| formula | system | method | remark | reaction enthalpy at 298 K [eV] |
|---|---|---|---|---|
| reaction Ir(acac)(CO)2(g) + 9/2 O2(g) → Ir(s) + 6 CO2(g) + CO(g) + 7/2 H2(g) | acac: acetylacetonate | ωB97M(2) with measured sublimation enthalpies | the same calculation in ωB97M-V missed its lab check | -17.75 |
| reaction Ru(acac)3(g) + 9 NH3(g) → Ru(s) + 9 HCN(g) + 6 CO(g) + 39/2 H2(g) | acac: acetylacetonate | ωB97M-V with measured sublimation enthalpies | this method missed its lab check | 22.15 |
| the reaction 11 Al(C2H5)3(g) + RuF5(g) → RuAl6(s) + 5 Al(C2H5)2F(g) + 23/2 C2H4(g) + 23/2 C2H6(g) | - | CCSD(T) with measured sublimation enthalpies and rev-vdW-DF2's formation energy of the solid | - | -14.59 |
| reaction Rh(cod)Cp(g) + 69/2 O3(g) → Rh(s) + 13 CO2(g) + 69/2 O2(g) + 17/2 H2O(g) | cod: 1,5-cyclooctadiene | ωB97M(2) with measured sublimation enthalpies | the same calculation in ωB97M-V missed its lab check | -138.78 |
| reaction MoO2Br2(g) + 3 SiH4(g) → Mo(s) + SiBr2(g) + 2 SiH3OH(g) + 2 H2(g) | - | ωB97M-V with measured sublimation enthalpies | this method missed its lab check | -2.62 |
| reaction Ni(iPr-dad)2(g) + 4 SiH3Cl(g) → NiSi2(s) + iPr-dad(g) + CH3CHCH2(g) + CH2CCH2(g) + 2 SiCl2(g) + 2 HCN(g) + 8 H2(g) | iPr-dad: 1,4-diisopropyl-1,4-diazabutadiene | ωB97M-V with measured sublimation enthalpies and rev-vdW-DF2's formation energy of the solid | this method missed its lab check | 6.37 |
| the reaction Ti(N(CH3)2)3Cp(g) + 3 AlH3(N(CH3)3)(g) → Al3Ti(s) + 3 N(CH3)3(g) + 3 CH3NCH2(g) + 3/2 C2H4(g) + 3/2 H2(g) + 2 CH4(g) | - | CCSD(T) with measured sublimation enthalpies and rev-vdW-DF2's formation energy of the solid | - | 2.13 |
| deposition of MoSi₂(s) from Mo(C₆H₆)₂(g) and 4 SiHCl₃(g), releasing 2 C₆H₆(g), 2 SiCl₄(g) and 4 HCl(g) | - | ωB97M(2) with measured sublimation enthalpies and rev-vdW-DF2's formation energy of the solid | the same calculation in ωB97M-V missed its lab check | 0.21 |
| reaction Co(CO)3(NO)(g) + Si2H6(g) → CoSi2(s) + 3 CO(g) + 3 H2(g) + NO(g) | - | ωB97M(2) with measured sublimation enthalpies and rev-vdW-DF2's formation energy of the solid | the same calculation in ωB97M-V missed its lab check | 2.30 |
| reaction 2 WO2Cl2(g) → W(s) + WOCl4(g) + 3/2 O2(g) | - | ωB97M(2) with measured sublimation enthalpies | the same calculation in ωB97M-V missed its lab check | 7.96 |
| reaction NiCl2(g) + SiH3Cl(g) → NiSi(s) + Cl2(g) + H2(g) + HCl(g) | - | CCSD(T) with measured sublimation enthalpies and rev-vdW-DF2's formation energy of the solid | - | 0.06 |
| reaction 5 Al(C2H5)3(g) + TiI4(g) → TiAl(s) + 4 Al(C2H5)2I(g) + 7/2 C2H4(g) + 7/2 C2H6(g) | - | CCSD(T) with measured sublimation enthalpies and rev-vdW-DF2's formation energy of the solid | - | -1.08 |
| reaction 3 Ir(C2H4)2Cp(g) + 5 SiH4(g) → Ir3Si5(s) + 3 CpH(g) + 6 C2H4(g) + 17/2 H2(g) | - | ωB97M(2) with measured sublimation enthalpies and rev-vdW-DF2's formation energy of the solid | the same calculation in ωB97M-V missed its lab check | -3.07 |
| reaction Sc(MeCp)3(g) + 3 Al(CH3)3(g) → Al3Sc(s) + 9/2 cyclo[C(CH2)CHCHCHCH](g) + 21/2 H2(g) | - | ωB97M-V with measured sublimation enthalpies and rev-vdW-DF2's formation energy of the solid | this method missed its lab check | 11.30 |